Formula, Space group, Method, Average distance between Ti and its 12 nearest neighbours [Å]
orthorhombic MgTiB4, "Immm, No. 71", DFT-PBE, 2.427
monoclinic Ti4AuZn, "C2/m, No. 12", DFT-PBEsol, 2.853